r2SCAN predicts that the Ti<sub>2</sub>WCo<sub>9</sub> (10-11) surface [P-3m1] has a specific surface energy of 2.7 J/m^2.